First-principles data

Al1 Cu1 Ir1 in P3m1 (at p = 9 GPa) was studied in LAK, where its electronic DOS in a window of about ±0.2 eV centered on the Fermi energy equals 0.403 states/eV per atom and its average Fermi velocity equals 6.178 10⁵ m/s.
Within PBEsol, CdCuO2 in P4/mmm is found to have an electronic DOS in a window of about ±0.2 eV centered on the Fermi energy of 0.188 states/eV per atom, an average Fermi velocity of 6.247 10⁵ m/s, a VRH shear modulus G of 44.42 GPa, a VRH-averaged elastic modulus E of 121.5 GPa, a C11 of 316.3 GPa and a C12 of 191.2 GPa.
Within PBEsol, YRh2Si2 in I4/mmm (at 4 GPa) is found to have an electronic DOS in a window of about ±0.2 eV centered on the Fermi energy of 0.409 states/eV per atom.
Mo1 S1 Se3 Ta1 in P3m1 (+0.5% equibiaxial strain in (0001)) was studied in LDA, where its electronic DOS in a window of about ±0.2 eV centered on the Fermi energy equals 0.451 states/eV per atom.
Within PBE, Ta2Ru3Co3 in Pmmm (+2.25% shear strain between [010] and [100]) is found to have an electronic DOS in a window of about ±0.2 eV centered on the Fermi energy of 1.090 states/eV per atom, a strain energy per atom of 3.643 meV per atom and a τ_shear of 3.868 GPa.
C1 Nb1 W1 in P4/nmm was studied in r2SCAN, where its electronic DOS in a window of about ±0.2 eV centered on the Fermi energy equals 0.449 states/eV per atom.
ordered Ti0.5Zr0.5WSi2 in Pmm2 was studied in rVV10, where its electronic DOS in a window of about ±0.2 eV centered on the Fermi energy equals 0.455 states/eV per atom.
Nb2 Re1 V1 in P2/m (+1% [010] uniaxial strain) was studied in LDA (VWN), where its electronic DOS in a window of about ±0.2 eV centered on the Fermi energy equals 0.746 states/eV per atom and its average Fermi velocity equals 5.084 10⁵ m/s.
Within PBEsol, C1 N3 Ta2 W2 in Imm2 (+1.2% [100] uniaxial strain) is found to have an electronic DOS in a window of about ±0.2 eV centered on the Fermi energy of 0.254 states/eV per atom, a strain energy per atom of 2.702 meV per atom and a uniaxial stress (tension positive) of 7.149 GPa.
Cr3 Mo1 in Cmmm (+3% [010] uniaxial strain) was studied in r2SCAN, where its electronic DOS in a window of about ±0.2 eV centered on the Fermi energy equals 0.665 states/eV per atom and its average Fermi velocity equals 5.066 10⁵ m/s.
Ge3 Si2 Sn1 in P3m1 (+1.6% [1-100] uniaxial strain) was studied in PBEsol, where its electronic DOS in a window of about ±0.2 eV centered on the Fermi energy equals 0.048 states/eV per atom, its strain energy per atom equals 1.959 meV per atom and its uniaxial stress (tension positive) equals 1.723 GPa.
Within LAK, Ag1 Cu1 Ga1 in R3m (remark: doubtful) is found to have an electronic DOS in a window of about ±0.2 eV centered on the Fermi energy of 0.287 states/eV per atom.
Within optB88-vdW, a nanosheet of S1 Se1 Ta1 (lattice fixed to that of MoSSe) is found to have an electronic DOS in a window of about ±0.2 eV centered on the Fermi energy of 0.830 states/eV per atom.
Within RPBE, InGaPBi in P3m1 (remark: doubtful) is found to have an electronic DOS in a window of about ±0.2 eV centered on the Fermi energy of 0.278 states/eV per atom.
Within MS2, 1T-TiSe2 in P-3m1 is found to have an electronic DOS in a window of about ±0.2 eV centered on the Fermi energy of 0.222 states/eV per atom and an average Fermi velocity of 3.262 10⁵ m/s.
Within TPSS, ordered Si0.5Ge0.125Sn0.375 in P2 (shear strain of +1.5% between the [001] and [010] directions) is found to have an electronic DOS in a window of about ±0.2 eV centered on the Fermi energy of 0.030 states/eV per atom, a strain energy per atom of 0.828 meV per atom and a τ_shear of 0.686 GPa.
Al1 Mn2 Nb1 in Fm-3m was studied in LDA, where its electronic DOS in a window of about ±0.2 eV centered on the Fermi energy equals 0.851 states/eV per atom, its average Fermi velocity equals 2.244 10⁵ m/s, its spin polarization ratio near the Fermi energy equals -83.29 % and its highest spin magnetic moment among all atomic sites equals 1.091 μB.
Within PBE, As2 Ni1 Sn1 in R3m (-1% [11-20] uniaxial strain) is found to have an electronic DOS in a window of about ±0.2 eV centered on the Fermi energy of 0.623 states/eV per atom, an average Fermi velocity of 5.157 10⁵ m/s, a strain energy per atom of 0.320 meV per atom and a uniaxial stress (tension positive) of -0.466 GPa.
Fe1 Ni1 in R-3m was studied in PBEsol, where its electronic DOS in a window of about ±0.2 eV centered on the Fermi energy equals 0.911 states/eV per atom, its average Fermi velocity equals 3.434 10⁵ m/s, its spin polarization ratio near the Fermi energy equals -45.78 %, its highest spin magnetic moment among all atomic sites equals 2.379 μB and its energy relative to the P-6m2 phase equals -2.37 meV per atom. In experiments on Fe0.5Ni0.5 (alloy, Fm-3m), the ordered moment is 2.6 μB (for Fe, neutron diffraction and magnetometry).
Within LDA, Al2 Se2 Te1 in R-3m is found to have an electronic DOS in a window of about ±0.2 eV centered on the Fermi energy of 0.183 states/eV per atom.
Cu1 Ni1 Ru1 in Fmm2 (lattice fixed to that of CoNiCu) was studied in LDA, where its electronic DOS in a window of about ±0.2 eV centered on the Fermi energy equals 1.236 states/eV per atom and its average Fermi velocity equals 2.888 10⁵ m/s.
Nb1 O3 Pb1 in Pm-3m was studied in PW91, where its electronic DOS in a window of about ±0.2 eV centered on the Fermi energy equals 0.408 states/eV per atom.
B2 AgCd was studied in r2SCAN, where its electronic DOS in a window of about ±0.2 eV centered on the Fermi energy equals 0.241 states/eV per atom, its average Fermi velocity equals 16.12 10⁵ m/s, its VRH shear modulus G equals 18.65 GPa, its VRH-averaged elastic modulus E equals 52.28 GPa, its C11 equals 91.46 GPa and its C12 equals 87.44 GPa.
Within optB88-vdW, Bi2 Pd1 in I4/mmm (-3.6% [110] uniaxial strain) is found to have an electronic DOS in a window of about ±0.2 eV centered on the Fermi energy of 0.429 states/eV per atom, an average Fermi velocity of 8.371 10⁵ m/s and a uniaxial stress (tension positive) of -1.633 GPa.